| compound | space group | system | functional | remark | work function [eV] | expt. |
|---|---|---|---|---|---|---|
| CoFe4 (0001) surface | No. 166 | 4.1 Å film | PBE | - | 3.77 | - |
| NbTiC2 (11-20) surface | No. 166 | 6.2 Å film | rSCAN | - | 3.96 | - |
| PtPdSi | I-4m2 | (100) surface, 4.0 Å film | PBEsol | - | 5.22 | - |
| CuTe | - | neutral tellurium-on-copper antisite defect (Te_Cu) in a sheet, 32-atom cell | PBE | doubtful | 4.70 | - |
| TiHfGeSi3 (100) surface | No. 5 | 6.5 Å film | PBEsol | - | 4.19 | - |
| B27 FeB (001) surface | - | 8.0 Å film | PBE | - | 4.70 | FeB (Pnma): work function 3.6 eV |
| WNb3Te6S2 | - | two-dimensional crystal | r2SCAN | - | 5.15 | - |
| ε-FeSi (001) surface | No. 198 | 6.6 Å film | PBE | doubtful | 4.60 | - |
| GeSiC (11-20) surface | No. 156 | 8.3 Å film | PBEsol | - | 4.62 | - |
| Fe3Pt | - | (111) thin film, about 8 Å thick, with Pd for the outermost Pt | r2SCAN | - | 4.89 | - |
| GaCCl | No. 164 | two-dimensional crystal, 1 layer | optB88-vdW | - | 6.06 | - |
| FeB-type TiSi | Pnma | (001) surface, 10.0 Å film | LDA | - | 4.30 | - |